tantalum vanadium boride (Ta2VB6) (R-3m), vanadium-site Nb (Nb_V), substituted fraction x = 1/4
functional: PBE
substitution energy: -0.1 eV

scandium nitride (I4/mmm), N-site O (ON), 1-in-16 doping, with -3% equibiaxial strain parallel to (001)
functional: MACE-MPA-0 (machine-learned potential)
substitution energy: -3.5 eV

HfZrTi2Si8 (Cm), Mg substituting for Ti, 1 in 4
functional: LDA
remark: doubtful: it includes the strain energy of another functional's geometry
substitution energy: 2.7 eV

BiSb3Te6 (P1), Te-site As (AsTe) (site 3 of 6), substituted fraction x = 1/18
functional: PET-OMat-S+D3(BJ) (machine-learned potential)
substitution energy: 0.7 eV

AlBSb2 (R3m), Zn substituting for B, 1 in 7
functional: SevenNet-0 (machine-learned potential)
substitution energy: -1.3 eV

rubidium chromium chloride (Rb3Cr2Cl9) (P6_3/mmc), Cr-site Ta (TaCr), substituted fraction x = 1/4
functional: PBEsol
remark: doubtful
substitution energy: 0.0 eV

MoS3SeTa (P3m1), S-site Sb (SbS) (site 1 of 3), substituted fraction x = 1/12
functional: r²SCAN+rVV10
remark: doubtful: it includes the strain energy of another functional's geometry
substitution energy: 2.7 eV

Ga2AsSb (R3m), Te substituting for Sb (site 2 of 2), 1 in 8
functional: PBE+D3(BJ)
remark: doubtful: it includes the strain energy of another functional's geometry
substitution energy: 0.2 eV

magnesium cadmium zinc oxide (MgCdZn2O4) (Amm2), Cd-site Sn (SnCd), substituted fraction x = 1/4
functional: LDA
remark: doubtful: it includes the strain energy of another functional's geometry
substitution energy: -0.3 eV

Ge2Pd6Si (P3), Ge-site As (AsGe) (9-fold site), substituted fraction x = 1/6
functional: PBEsol
substitution energy: 0.5 eV

β-silicon nitride, N-site S (SN) (site 1 of 2), substituted fraction x = 1/16
functional: LDA
remark: doubtful: it includes the strain energy of another functional's geometry
substitution energy: 6.0 eV

Mg4O8SiSn (F-43m), Mg-site Ga (GaMg), substituted fraction x = 1/8
functional: PET-OMAD-S (machine-learned potential)
substitution energy: 3.4 eV

2H-tungsten diselenide, Se-site Cl (ClSe), 1-in-16 doping, with +4.5% equibiaxial strain parallel to (0001)
functional: LDA
remark: doubtful: it includes the strain energy of another functional's geometry
substitution energy: 0.7 eV

tungsten molybdenum oxide (WMoO6) (P4cc), Mo-site vanadium, substituted fraction x = 1/4
functional: r²SCAN+SOC
substitution energy: 1.1 eV

La3YAs4 (I4/mmm), Sc substituting for Y, 1 in 4
functional: LDA
substitution energy: 0.9 eV

Na3ScCl6 (P21/c), Zr substituting for Sc, 1 in 4
functional: PBE
substitution energy: 2.0 eV

Cd3S5TeZn3 (P3m1), Zn-site Ga (GaZn) (site 1 of 3), substituted fraction x = 1/9
functional: PBEsol
substitution energy: 1.2 eV

BiSbSTe2 (R3m), N substituting for S, 1 in 7
functional: MACE-MPA-0 (machine-learned potential)
remark: doubtful: it includes the strain energy of another functional's geometry
substitution energy: 2.8 eV

GaAlP2 (R3m), As substituting for P (next to 3 Al and 1 P), 1 in 14
functional: PBE+D3
remark: doubtful: it includes the strain energy of another functional's geometry
substitution energy: 0.4 eV

heptascandium decachloride (C2/m), Cl-site O (OCl) (site 2 of 5), substituted fraction x = 1/20
functional: SevenNet-l3i5 (machine-learned potential)
substitution energy: -2.3 eV

GeSiO4 (Cmmm), N substituting for O (next to 2 Ge and 1 Si), 1 in 16
functional: PBE
substitution energy: 4.3 eV

AgBrGaN (R3m), Ga-site Si (SiGa), substituted fraction x = 1/7
functional: r²SCAN+D3(BJ)
substitution energy: -0.1 eV

GaAl5P3As3 (P3m1), Pb substituting for Al (site 3 of 5), 1 in 20
functional: r²SCAN
substitution energy: 2.7 eV

niobium boride (Nb3B2) (P4/mbm), B-site C (CB), substituted fraction x = 1/12
functional: LDA
substitution energy: 0.9 eV